DFT results

| crystal | space group | case | theory | remark | result |
|---|---|---|---|---|---|
| ScAg2Zn | No. 63 | (110) facet, 10.2 Å film | DFT-r2SCAN | - | DOS within ~0.2 eV of E_F 0.449 states/eV per atom |
| MgBi4O8 | No. 2 | - | DFT-r2SCAN | - | formation enthalpy -1.38 eV per atom |
| Ga3NPAs | No. 8 | antimony incorporated on the arsenic sublattice (site 1 of 2), 1 in 6 | mBEEF | - | DOS within ~0.4 eV of E_F 0.031 states/eV per atom |
| CsF2 | No. 139 | (001) facet, 14.2 Å film | DFT-r2SCAN | - | mean nearest-neighbour distance 2.244 Å; film thickness t from the outermost nuclear positions 12.50 Å; separation of the closest pair of atoms 2.025 Å |
| La6SbAs2Br6 | No. 162 | - | PET-MAD-S 1.6 (machine-learned potential) | doubtful: it includes the strain energy of another functional's geometry | La2SbBr2–La2AsBr2 mixing energy (P-3m1 endmembers as reference) 4.753 meV per atom |
| BaMnRhP2 | No. 22 | - | DFT-PBEsol | - | DOS within ~0.4 eV of E_F 0.578 states/eV per atom |
| Pt4Ag2Se3S3 | P3m1 | - | SOGGA | - | volume per atom 18.6 Å³/atom |
| trirutile Ta2VO6 | - | lithium incorporated on the tantalum sublattice, 1 in 8 | DFT-r2SCAN | not the ground state; doubtful | calculated occupied-unoccupied gap 0.150 eV |
| Ge2S3Se | No. 8 | phosphorus incorporated on the sulfur sublattice (site 2 of 3), 16.7% P | r²SCAN+rVV10 | - | calculated max. energy gap near E_F 0.796 eV; calculated occupied-unoccupied gap 0.796 eV |
| CuGaBr4 | No. 82 | neutral gallium on the copper site, 30-atom cell | DFT-HSE06 | - | calculated max. energy gap near E_F 3.519 eV; calculated occupied-unoccupied gap 3.519 eV |
| InAlAsSb | No. 156 | (11-20) facet, 8.6 Å film | HISS+SOC | - | electron affinity χ 3.66 eV |
| VPd2Cu | No. 123 | - | PBEsol+SOC | - | DOS within ~0.2 eV of E_F 0.898 states/eV per atom |
| WCr | No. 221 | vanadium incorporated on the tungsten sublattice, 25% V | DFT-HSE06 | - | DOS within ~0.4 eV of E_F 0.437 states/eV per atom |
| Ba3FeO4 | No. 167 | neutral argon at an interstitial site, 32-atom cell | DFT-HSE06 | - | calculated max. energy gap near E_F 2.620 eV; calculated occupied-unoccupied gap 2.620 eV; cell spin magnetic moment 16 Bohr magnetons; largest on-site spin moment 3.339 Bohr magnetons |
| Mg2La3C | P2/m | - | DFT-PBEsol | doubtful: the average over energy may be far from the value at the Fermi level itself, and can even change the other way | DOS within ~0.4 eV of E_F 0.857 states/eV per atom |
| Zn2Hg3Se2Te3 | Cm | - | DFT-r2SCAN | - | volume per atom 30.0 Å³/atom |